Formula  Space group  System  Functional  Remark  Result
monoclinic HfO<sub>2</sub>  P2<sub>1</sub>/c  arsenic substitutional on oxygen, Wyckoff position 4e, coordinated by 3 Hf and 1 O at an average distance of 2.19 Å  HSE06 hybrid DFT  a further charge may be stable; not checked against measurements  highest stable charge 5 e; lowest stable charge -1 e
amorphous In-Zn-O with In:Zn = 1:5  -  Zn atom (bonded to 4 O; 3.37 Å from the defect) at interstitial H (charge -1; as H on metal; nearest metals Zn at 1.6 Å, In at 2.1 Å, Zn at 2.6 Å, Zn at 3.2 Å and Zn at 3.2 Å)  HSE06 on r²SCAN geometries  such values missed their lab check; a learned potential made the glass; usually not the lowest form at this charge  quadrupole coupling C_Q of ⁶⁷Zn -17.1 MHz
Si(nPr)(OMe)3 adsorbed on Si0.5Ge0.5(100)-(2×1), with one H on each dimer atom  -  molecular adsorbate, areal density 0.41 nm⁻²  r²SCAN+rVV10  one random arrangement of the alloy  shortest nonbonded distance from adsorbate Si to surface H 2.97 Å
(210) surface of rock salt (Fm-3m) MgO  -  bare, lowest termination found  r²SCAN+rVV10  not checked against measurements  surface energy 2.06 J/m²
Ta-site Ru in amorphous Ru<sub>50</sub>Ta<sub>50</sub>  -  avg. over sites  PBEsol on r²SCAN geometries  not checked against measurements; a learned potential made the glass; only 2 sites gave a value  substitution energy (against bulk Ru and bulk Ta) 0.34 eV
rutile TiO<sub>2</sub> supercell (8 formula units) containing 1 interstitial H plus 1 Lu substituting for Ti  -  lowest-energy config. found, stress = 0, SG P1, ideal rutile axes, a ≤ b  DFT (PBEsol)  not checked against measurements; undoped rutile TiO2 comes out much too soft; includes local shifts around the defects  mean polar displacement of Ti along a 0.075 Å; mean polar displacement of Ti along b 0.036 Å; mean polar displacement of Ti along c 0.011 Å; ionic polarization from formal charges 14.8 μC/cm²
rock-salt Al<sub>0.75</sub>Sc<sub>0.25</sub>N with 18.8% of the cations replaced by Ca and 6.25% of the N atoms removed for charge neutrality  -  σ = 0, single SQS configuration, Al<sub>27</sub>Sc<sub>12</sub>Ca<sub>9</sub>N<sub>45</sub>  r²SCAN+rVV10  the same calculation in HSE06 missed its lab check  calculated band gap (counting any defect levels) 1.43 eV
gas-phase addition Nb((CH3)3CN)(N(CH3)2)3 + HCl → Nb((CH3)3CNH)(N(CH3)2)3Cl  -  -  transition-state theory with Eckart tunneling on r²SCAN-D4//ωB97X-D3(BJ)  not checked against measurements; overstated, as the saddle lies below the reactants; may be far slower at low pressure  log10 of the rate constant in cm³ molecule⁻¹ s⁻¹ (100 °C, high-pressure limit) -9.4; log10 of the rate constant in cm³ molecule⁻¹ s⁻¹ (200 °C, high-pressure limit) -9.4; log10 of the rate constant in cm³ molecule⁻¹ s⁻¹ (300 °C, high-pressure limit) -9.4; log10 of the rate constant in cm³ molecule⁻¹ s⁻¹ (400 °C, high-pressure limit) -9.6
monoclinic CoGe  -  r²SCAN geometry, b < c < a setting  HSE06 + Boltzmann transport with a constant relaxation time  the same calculation in r2SCAN missed its lab check on Hall coefficients for a constant mean free path; so anisotropic that a polycrystal's value can lie far from the mean  ordinary weak-field Hall coefficient at 295 K (negative if electron-like) (averaged over directions) 0.014 ×10⁻¹⁰ m³/C
wurtzite GaN with Yb replacing Ga at the 180° domain wall on (10-10)  -  IDB* boundary (zigzag), defect carrying charge 0, sheet density of one defect per 99 Å², wall translated with a flat profile  r²SCAN on r²SCAN+rVV10 geometries  not checked against measurements  barrier for the wall to step through the defect (easier direction) 3.353 eV; barrier for the wall to step through the defect (harder direction) 3.515 eV; highest overall climb for the wall to pass the defect (easier direction) 3.519 eV; highest overall climb for the wall to pass the defect (harder direction) 3.537 eV; barrier for the same area of wall without the defect 3.418 eV
gas-phase bond fission of ZrO(OH)<sub>2</sub> yielding Zr(OH)<sub>2</sub> + O  -  -  r²SCAN-D4//ωB97X-D3(BJ)  not checked against measurements; a ground state's spin is unsure  bond dissociation energy at 0 K 7.50 eV
OH-terminated amorphous InGaZnO<sub>4</sub> (6.9 OH nm⁻²)  -  reaction O-H* + SiHCl3 → O-SiHCl2* + HCl (first ligand exchange), 1.16 nm² supercell  HSE06-D3(BJ)//r²SCAN+rVV10  not checked against measurements; one patch of a glass that a learned potential made  reaction energy (from the separated reactants to the separated products) -0.79 eV; reaction energy (from the separated reactants to the separated products, at the best site found) -0.93 eV; reaction energy (from the separated reactants to the adsorbed products, before desorption) -1.28 eV; desorption energy of the gaseous product 0.49 eV
N2O adsorbed on bare Ti(0001)  -  coverage 0.84 per nm², intact  r²SCAN+rVV10  the slab's magnetism is unchecked; the slab's magnetism is probably much exaggerated; at best metastable, as a reacted form is lower in r2SCAN+rVV10  deformation energy of the surface 0.50 eV; deformation energy of the adsorbate 3.86 eV; interaction energy of the deformed adsorbate and surface -9.14 eV; nonlocal dispersion term of the adsorption energy -0.23 eV; zero-point energy change on adsorption -0.02 eV; highest harmonic wavenumber of the adsorbate 1161 cm-1
Ga_Ta defect 1.2 Å beneath the Si-terminated (10-12) surface of TaSi<sub>2</sub>  -  Ga displaced from the lattice site after relaxation  RPBE on rescaled rev-vdW-DF2 geometries  the same calculation in rev-vdW-DF2 missed its lab check on pure metals  substitution energy (Ga taken from gaseous GaH3 minus 3/2 H2, Ta returned to solid Ta) 0.55 eV; segregation energy (from the like site 4.2 Å deep, negative if this site is favored) -2.14 eV
otherwise bare In<sub>2</sub>O<sub>3</sub>(111) slab in the bixbyite structure carrying 1.7 adsorbed HBr per nm²  -  reaction HBr(g) → HBr(surface, split or whole), 1.78 nm² surface cell  r²SCAN+rVV10  not checked against measurements  mean reaction energy (from zero up to this coverage) -2.91 eV; mean reaction energy (from 0.6 per nm² up to this coverage) -2.83 eV
Si2N2O  Cmc21  F on O's site, charge +1, Cs symmetry, atom: the defect's F, with 2 Si as neighbours  RPBE at r²SCAN's lattice  -  single-atom (Einstein) wavenumber (stiffest axis, with all other atoms held) 444 cm-1